DFT results

DFT (PBEsol) gives GeSiS4 (space group I-4) a bulk elastic modulus of 24 GPa. optB88-vdW gives CsCl-type AgZn a bulk elastic modulus of 87 GPa.